Within rev-vdW-DF2, O-precovered Mo(110) (8.0 O per nm²) with adsorbed CH$_3$OH (A = 1.12 nm²) is found to have a shortest bond from adsorbate O to surface Mo of 2.24 Å, a C-H bond length within the adsorbate of 1.10 Å, a C-O bond length within the adsorbate of 1.45 Å and a O-H bond length within the adsorbate of 0.98 Å.